First-principles data

[one-shot HSE06 on r²SCAN+rVV10 orbitals and geometries] free film of layered hexagonal (P63/mmc) AlN, bare, from bulk and surface energies alone (remark: the same calculation in r2SCAN+rVV10 missed its lab check; rough under about 2 nm): thickness below which it is more stable than the wurtzite (P63mc) phase (at that phase's density) = 1.7 nm